{"formula": "trigonal RuIr11 intermetallic", "sg": "P-3m1, #164", "xc": "r2SCAN", "bulk modulus [GPa]": 378}
{"formula": "monoclinic lanthanum cobalt carbide La3Co2C3", "sg": "Pm, #6", "xc": "r2SCAN", "net magnetic moment [μB per atom]": 0.0}
{"formula": "TiVO4(NO3)", "sg": "Pbca", "xc": "r²SCAN+rVV10", "net magnetic moment [μB per atom]": 0.0}
{"formula": "Sc2Nb3Mn9Al", "sg": "C2", "xc": "r2SCAN", "formation energy [eV per atom]": -0.1}
{"formula": "monoclinic Ni2W2SiO10", "sg": "Cc, #9", "xc": "r²SCAN+U", "density [g/cm³]": 6.85}
{"formula": "monoclinic SrCaNd2Co4 intermetallic", "sg": "Pm, #6", "case": "(001) surface plane", "xc": "r2SCAN", "surface energy [J/m²]": 0.4}
{"formula": "monoclinic yttrium zinc selenide Y2Zn2Se5", "sg": "C2/m, #12", "xc": "r²SCAN+rVV10", "volume [Å³ per atom]": 26}
{"formula": "Mn3Ni", "sg": "I4/mmm", "xc": "r2SCAN", "bulk modulus [GPa]": 111}